Calculated properties

compound & space group & system & functional & result \\
\hline
MgCdS2 & I41/amd & - & GGA-PBEsol & ΔH_f -1.01 eV per atom \\
Cu1 Pb1 Sr1 & I41md & with the lattice vectors of SrCuGe & MS0 & calculated E_gap 0.00 eV \\